Calculated properties

r²SCAN+rVV10 predicts that AlMe3 adsorbed on zinc-blende ZnS(110), with one H2S for each top Zn, a third of them split into SH and H (coverage 0.82 per nm², intact) has a shortest bond from adsorbate Al to surface S of 2.48 Å and a largest change in Al-C bond length on adsorption of 0.046 Å.